DFT results

| formula | system | theory | remark | core-level Zn 2p3/2 binding energy (from the vacuum level of the adsorbate-free surface, calibrated to one measured line) [eV] |
|---|---|---|---|---|
| bare wurtzite ZnO(10-10) | surface Zn atom (bonded to H and 3 O; 0.1 Å above the adsorbate-free surface's top heavy atom) beside reacted Si2H6 (split into H4Si2 (on O and Zn) and 2 × H (on Zn)), coverage 0.75 per nm² | PBEsol ΔSCF on r2SCAN+rVV10 geometries | its lab check passed, but had no case like this; its calibration, in a metal, may not carry over; other products may be lower | 1026.87 |
| bare rutile TiO2(110) | Zn atom (in C2H5Zn; bonded to C, and to 2 O of the surface) of the adsorbed product of the step ZnEt2 → ZnEt* + Et*, coverage 0.87 per nm² | PBEsol ΔSCF on r2SCAN+rVV10 geometries | its lab check passed, but had no case like this; its calibration, in a metal, may not carry over; the product may have lower forms | 1027.60 |